Computed values

1. tetragonal CuAl2(101) on perovskite YScO3(001): r2SCAN+rVV10 minimum atom–atom distance between film and substrate 1.79 angstrom, dipole-induced potential shift at the interface 2.27 eV
2. crystalline NbTaN2/ZrO2, with 7 O/nm² at the interface: r²SCAN (remark: a learned potential made the glass; this method failed its lab check) Φ_m,eff 5.122 eV